Computed values

An Al_Sr center in cubic perovskite strontium titanium oxide was studied in DD-RSH-CAM (remark: this method missed its lab check), where its (0/+) charge transition level above the VBM equals 3.91 eV and its (0/+) charge transition level below the CBM equals 0.36 eV.

Within LAK on r2SCAN geometries, an O atom (bonded to 2 In and 1 Zn at 1.91 to 2.12 Å) in a-InGaZnO (In:Ga:Zn = 3:2:1) (pristine structure from quench run 1) (remark: such values missed their lab check; a learned potential made the glass) is found to have a C_Q (e²qQ/h) of ¹⁷O of 4.34 MHz.

Within HSE06 on r2SCAN+rVV10 geometries, monoclinic P21/c Hf0.5Zr0.5O2 with 12.5% cation-site Lu doping and 3.12% of O sites vacant for charge compensation (relaxed lattice parameters and positions (zero stress), one Hf14Zr14Lu4O62 SQS, no configurational averaging) (remark: not checked against measurements) is found to have a highest occupied level relative to that of the polar Pca2_1 phase, aligned at the anions of -0.02 eV and a conduction band minimum relative to that of the polar Pca21 phase (aligned at the anions) of -0.24 eV.

Within PBEsol + Kubo-Greenwood, chemical (antisite) disorder in PdAl (space group P2_13, No. 198) (chemical long-range order 0.00 on a scale from 0 for random to 1 for ordered, stationary atoms, mean over directions) (remark: not checked against measurements; the lattice partly rebuilt itself on relaxing; a cell changed shape, which a film might not allow) is found to have a residual electrical resistivity of 115 μΩ-cm.

A C atom (bonded to 3 H and C) of intact adsorbed acetic acid on bare Co(0001) (coverage 1.19 per nm²) was studied in r2SCAN ΔSCF on r2SCAN+rVV10 geometries (remark: not checked against measurements), where its ΔBE_initial(C 1s) vs C bonded to 3 H and C in gas-phase AcOH (adsorbate-free surface WF added) equals 1.62 eV.

Within ωB97X-D3(BJ), gaseous As(NH2)3⁺ (doublet, cation of: triaminoarsine) is found to have a center–ligand internuclear distance R(As–N) of 1.783 Å and a N–As–N interatomic angle of 104 degrees.

the splitting of a free Mo(O)HCl molecule into neutral MoOCl and H fragments was studied in CCSD(T)//ωB97X-D3(BJ) (remark: not checked against measurements; some of this molecule's thresholds have a large triples correction), where its 0 K bond dissociation energy equals 2.90 eV.

Within LC-ωPBE-D3(BJ)/SMD//B3LYP-D4, the reaction of the OH⁻ anion with Ge(SiH3)2F–SiH3 (model compound for SiGe) that cleaves the Ge–Si linkage in water (microsolvated by 3 extra waters, 1 mol/L etchant, associative route) (remark: this method missed its lab check; the change with temperature is unreliable; ωB97M-V's barriers for Ge and SiGe are far above those from measured etch rates) is found to have a decadic logarithm of the Eyring–Polanyi rate per bond in s⁻¹ at 80 °C with etchant at 1 mol dm⁻³ of -8.2.

A metal with a share of the trapped electrons at an O vacancy (charge 0) in a-InGaZnO (In:Ga:Zn = 2:1:3) was studied in HSE06 on r2SCAN geometries (remark: such values missed their lab check, which had only other elements; a learned potential made the glass; some sites may ionize in a larger cell; some sites include a lasting rearrangement of the glass), where its mean abs(C_Q) of ¹¹⁵In over 8 sites where the atom is In equals 284 MHz, its ¹¹⁵In quadrupole coupling e²qQ/h (C_Q), smallest magnitude among 8 sites occupied by In equals 192 MHz, its max. absolute ¹¹⁵In QCC (C_Q, 8 In sites) equals 472 MHz, its 1σ width of the distribution of indium-115 quadrupolar coupling (C_Q) magnitudes over 8 In sites equals 96 MHz, its mean absolute nuclear quadrupole coupling constant C_Q of indium-115 across the 3 sites with 3 bonded oxygen neighbours equals 320 MHz and its mean absolute nuclear quadrupole coupling constant C_Q of indium-115 across the 3 sites with 5 bonded oxygen neighbours equals 246 MHz.

the reaction Mo((CH3)3CN)2(N(CH3)2)2* → Mo((CH3)3CN)(N(CH3)2)2* + (CH3)3CN* on Mo(110) precovered with 3.4 N(CH3)2 per nm² (1.75 nm² cell) was studied in harmonic transition-state theory on RPBE//rev-vdW-DF2 (remark: may be too fast, as any rise to the separated fragments isn't counted; the reactant is unbound in this method, so this means little), where its log10 k_f(200 °C) in s⁻¹ equals -52.5, its log10 k_f(300 °C) in s⁻¹ equals -42.5 and its log10 k_f(400 °C) in s⁻¹ equals -35.5.

Within DD-RSH-CAM, S on O's site in HfZrO4 (space group Cmmm) (on the 4j site with 2 Hf + 1 Zr neighbours at a mean 2.10 Å) (remark: a further charge may be stable) is found to have a max. stable charge state q of 6 e and a lowest stable charge state of 0.00 e.

Within PBEsol (partly with r2SCAN force constants) + T-matrix and Boltzmann transport, Fe on Si's site in diamond cubic Si (space group Fd-3m) (charge -1, 1 unpaired electron, no free-carrier scattering, 1e20 defects/cm³) (remark: the same calculation in r2SCAN missed its lab check on dopants that give free carriers; leaves out scattering by the defect's spin or reorientation; rough, as its electronic state depends on the k-points) is found to have a mean phonon-defect scattering rate at 1 THz (mass perturbation only) of 0.034 ns⁻¹, a mean phonon-defect scattering rate at 1.5 THz (mass perturbation only) of 0.20 ns⁻¹, a mean phonon-defect scattering rate at 2 THz (mass perturbation only) of 0.85 ns⁻¹, a mean phonon-defect scattering rate at 3 THz (mass perturbation only) of 20 ns⁻¹, a mean phonon-defect scattering rate at 4 THz (mass perturbation only) of 36 ns⁻¹ and a mean phonon-defect scattering rate at 6 THz (mass perturbation only) of 21 ns⁻¹.

Within RPBE//r2SCAN+rVV10, the reaction InCl3* + en(g) → InCl3(en)* (en = ethylenediamine) at a top In atom (originally bonded to 5 O) on bare (111) facet of bixbyite-structured In2O3 (1.78 nm² supercell) (remark: not checked against measurements; a state may be metastable; the last uptake includes an O atom's return to its site) is found to have a reaction energy of the ligand's uptake of -1.81 eV.

Within r2SCAN+rVV10, the reaction C4H7O* + H2O → butanal + OH* at a full inhibitor layer of butanal (bound by butanal → C4H7O* + ½ H2; 4.0 per nm²) on clean tungsten (110) surface (surface cell area 1.48 nm²) is found to have a ZPE(TS) − ZPE(separated reactants) of 0.05 eV.

Within RPBE//rev-vdW-DF2, the reaction AlCpCl2* → AlCl2* + (Cp)* on Al-terminated γ-TiAl(110) is found to have a forward barrier E_a,fwd, referenced to the adsorbed reactant of 0.40 eV and a transition-state energy relative to the gas-phase reactant of -0.42 eV.

Within HSE06, interstitial H near the interface of SiO2 on the polar faces of 4H-SiC (1.2 Å into the amorphous SiO2 from interface 1, the Si face, (0001), of 4H-SiC against SiO2, bonded to 1 C at charge +2, bonded to 1 Si at charge -1) (remark: one site in one model; one charge is only metastable; includes a wider rearrangement of the stack; this method missed its lab check) is found to have a (+2/+1) charge transition level above the VBM of 4H-SiC of -0.37 eV, an energy of the 4H-SiC CBM above the +2/+1 transition level of 3.51 eV, an ε(+2/+1) − E_VBM, a-SiO2 of 1.86 eV and a (+2/+1) charge transition level below the CBM of amorphous SiO2 of 5.61 eV.

gaseous GaMe(OMe)2 (name: dimethoxo(methyl)gallium) was studied in binary-encounter-Bethe (BEB) theory on Hartree-Fock orbitals with an ωB97M-V threshold (remark: not checked against measurements), where its maximum total electron-impact ionization cross section equals 14.2 Å² and its electron energy at the peak of the ionisation cross section equals 84 eV.

Hexafluoroacetylacetone (enol) adsorbed on amorphous Al2O3 film surface with an areal OH density of 7.2/nm² (A = 1.11 nm², P = 10 Pa) was studied in transition-state theory on HSE06-D3(BJ)//r2SCAN+rVV10 (remark: not checked against measurements; one patch of a glass that a learned potential made; the slab has a lower form), where its log10 θ_eq of the intact molecule at 250 °C, neglecting reactions equals -3.9.

The reaction HfCl4 → HfCl3* + Cl* at a full inhibitor layer of 3-hexyne (bound by hexyne → C6H9* + ½ H2; 2.7 per nm²) on clean copper (111) surface (A = 1.48 nm², P = 10 Pa) was studied in transition-state theory on r2SCAN+rVV10 (remark: not checked against measurements; the inhibitors move aside, over an unknown barrier; with estimated vibrations), where its Arrhenius activation energy of the reaction from the adsorbed state at 250 °C equals 0.45 eV, its log10 of the pre-exponential factor for the reaction from the adsorbed state in s⁻¹ at 250 °C equals 13.1, its log k (base 10, k in s⁻¹) for the surface reaction from the adsorbed state at 250 °C equals 8.8, its log10(k_rev/s⁻¹) at 250 °C equals 11.1 and its log10 of the gross forward rate per site in s⁻¹ at 250 °C, not corrected for the reverse reaction equals 4.0.

hcp Ru(0001) / 3.5 Si atoms nm⁻² / hcp Ru(0001) (bottom-up layer sequence, 0° between close-packed rows) was studied in PBEsol (remark: the same calculation in r2SCAN missed its lab check; an idealized interface; the parted faces rebuild), where its work of separation along the weakest cleavage plane equals 5.35 J/m2.

an additional Cl atom in a-Ru50Ta50 (in one cell, at the highest saddle of the easiest endless path, with nearby atoms Ru 2.24, Ta 2.32, Ta 2.36, Ta 2.37, Ru 2.68, Ta 2.92 Å away, without zero-point energy) was studied in RPBE on rescaled r2SCAN geometries (remark: not checked against measurements; an unconverged hop may be higher; for H in metallic glasses such barriers are mostly above the measured ones; a learned potential made the glass), where its overall activation barrier per atom for permeation from Cl2 in the gas phase equals 3.12 eV.

NiSi (nickel monosilicide) (space group Pnma, No. 62) (MnP-type cell with c > a > b, compressive load parallel to [100], lateral and shear stresses relaxed) was studied in RPBE (remark: not well converged with the k-mesh, so an early peak may not be real), where its compressive Cauchy stress at a compressive strain of 17% equals 35.9 GPa.

Within B2GP-PLYP-D3(BJ)//ωB97X-D3(BJ), the electron-induced heterolytic cleavage CH2FCH=CH2 → CHFCHCH2⁺ + H⁻ in the gas phase (parent molecule: 3-fluoropropene) (remark: not checked against measurements) is found to have a thermochemical reaction threshold ΔE(0 K) of 10.76 eV.

Within r2SCAN+rVV10, the reaction Si-O + NH3 → Si-NH2 + H-O of one molecule with one Si-O bond in methyl-terminated OSG (SiCOH) with Me/Si = 1.0 (Si22C22O33H66 cell) (at one 1.65 Å bond picked for a low transition state and for a low product, with the attacked Si bonded to 3 O and 1 C, and the leaving O to 2 Si at an angle of 128° to the bond, at the transition state) (remark: the glass is a bond-switching model) is found to have an imaginary frequency ω_i of the unstable mode in an otherwise rigid glass of 58 cm-1, a d(Si–O) between the attacked and leaving atoms of 2.38 Å, a distance between the attacked Si and the N of the molecule of 1.87 Å, a separation of the migrating hydrogen from the molecule-derived nitrogen of 1.05 Å and a separation between the departing oxygen and the hydrogen being transferred of 1.68 Å.

the aqueous reaction PH(O)(OCH2CH3)-OCH2CH3 + H3O⁺ (acid hydrolysis of the P-O bond) (microsolvated by 3 extra waters, 1 mol/L etchant, associative route) was studied in ωB97M-V/C-PCM//B3LYP-D4 (remark: this method missed its lab check; a lower path may exist; probably too high, as the hydronium must stay beside the bond), where its ΔG‡ at 25 °C (maximum rise in G from the reactants or any prior minimum) equals 116.1 kJ/mol and its decadic logarithm of the Eyring–Polanyi rate per bond in s⁻¹ at 25 °C with etchant at 1 mol dm⁻³ equals -7.5.

A Ga atom (bonded to 4 O; 3.32 Å from the defect) at an O vacancy holding one H (charge +1; as H on metal; the missing O was bonded to 1 In, 1 Ga and 2 Zn; nearest metals Zn at 1.6 Å, In at 2.0 Å, Ga at 2.5 Å, Zn at 3.1 Å and Zn at 3.3 Å) in a-InGaZnO (In:Ga:Zn = 1:1:2) was studied in HSE06 on r2SCAN geometries (remark: such values missed their lab check; a learned potential made the glass; includes a lasting rearrangement of the glass), where its ⁷¹Ga NMR quadrupolar coupling parameter C_Q equals 12.2 MHz.

Within r2SCAN + spin-orbit coupling + Boltzmann transport with a constant mean free path, BaRh2Si2 (space group P2_1/c, No. 14) (r2SCAN-optimized geometry with lattice parameters b < c < a) (remark: not checked against measurements) is found to have a transverse orbital magnetoresistance ratio averaged over three axes for field times mean free path of 100 T nm of 2.4 %, a transverse orbital magnetoresistance ratio averaged over three axes for field times mean free path of 1000 T nm of 70 %, an orbital Δρ_∥/ρ_0 averaged over three axes at Bℓ = 100 T·nm of 0.90 % and an orbital Δρ_∥/ρ_0 averaged over three axes at Bℓ = 1000 T·nm of 18 %.

V_N near the interfaces of SiO2 on polar-terminated GaN (at a depth of 1.3 Å in GaN, measured from interface 1 between its Ga face (0001) and SiO2) was studied in r2SCAN (remark: one site in one model; shallow levels aren't counted; the defect moves or rebonds away from this site; includes a wider rearrangement of the stack; its rebonding leaves an atom further out short of a bond), where its lowest-energy charge state with the Fermi level at the GaN valence band edge equals 3 e and its equilibrium charge state with E_F at the conduction band edge of GaN equals 0.00 e.

Within HSE06, a Ti vacancy in a stack of amorphous HfO2 between TiN(001) electrodes with 5.2 more O per nm² (site in the electrode's interface layer (interface 1), CN(N) = 5, CN(O) = 1, 8.6×10¹³ cm⁻²) (remark: one site in one model; includes another atom's leaving its site; only its sign was checked against measurements) is found to have an electron injection barrier shift (positive = EWF increase) of -0.02 eV.

the aqueous oxidation of the Ge-H bond of GeF3-H by HO2⁻ (3 further explicit waters, etchant at 1 mol/L, multistep oxidation) was studied in r2SCAN-D4/SMD//B3LYP-D4 (remark: this method missed its lab check; no saddle was found, so a constrained structure stands in for it; in ωB97M-V/SMD it lies below a neighboring minimum, so is no barrier from that side), where its ΔG‡(TS1) vs. separated reactants (Ge–O formation, 25 °C) equals 25.0 kJ/mol.

A Si_N center in wurtzite aluminium nitride (charge +1, spin 1, about Cs symmetry, nucleus: N with 4 Al at 1.86 to 1.89 Å, 3.05 Å from the atom with the most spin) was studied in DD-PBE0 on HSE06 geometries (remark: the sign means little, as η is near 1), where its C_Q(¹⁴N) equals 0.44 MHz.

SiHCl3 adsorbed on Ni-terminated δ-Ni2Si(100) (axes b < a < c) was studied in detailed balance with unit sticking on RPBE//rev-vdW-DF2 (remark: the same calculation in rev-vdW-DF2 missed its lab check on binding energies; some starts fell apart, so it may be short-lived), where its log10(k_des/s⁻¹) at 200 °C equals 10.4, its log10(k_des/s⁻¹) at 300 °C equals 11.4 and its log10(k_des/s⁻¹) at 400 °C equals 12.1.